AM05 predicts that B4P3As [I-42m] (remark: doubtful: it includes the strain energy of another functional's geometry) has a formation energy of -0.33 eV/atom.

r²SCAN predicts that Cd₇MgS₄Se₄ [No. 156] has a formation energy of -0.87 eV/atom.